Simulation summary

zincblende MgS by r²SCAN -> clamped-ion permittivity ε∞ computed with the r2SCAN functional 3.76; vs expt.: MgS (rock-salt, Fm-3m): electronic permittivity 5.11